Simulation summary

Formula & Symmetry & System & Theory & Remark & Isotropic hyperfine interaction with the oxygen-17 nucleus [MHz] & Oxygen-17 anisotropic hyperfine constant b, defined by A∥ = a + 2b [MHz] & ¹⁷O quadrupole coupling constant [MHz] & Asymmetry parameter of the electric-field-gradient (EFG) tensor & Spin-up minus spin-down electron count in the atom's Voronoi cell [electrons] & Site-projected net spin of s character (PAW sphere) [electrons] \\
\hline
alpha-quartz silica & P3$_2$21 & hydrogen in an interstitial position next to a carbon substitutional on silicon, charge 0, spin 1/2, about C1 symmetry, nucleus: O with 1 C at 1.38 Å and 1 Si at 1.65 Å, 1.38 Å from the atom with the most spin & HSE & this charge is never the stable one & -11.4 & -16.0 & -9.09 & 0.55 & 0.083 & 0.002 \\
monoclinic hafnia & P2$_1$/c & manganese substitutional on hafnium, charge -1, spin 2, about C1 symmetry, nucleus: O with 1 Mn at 1.88 Å and 2 Hf at 2.05 to 2.12 Å, 1.88 Å from the atom with the most spin & HSE & - & 1.58 & 2.34 & -3.47 & 0.30 & 0.004 & -0.001 \\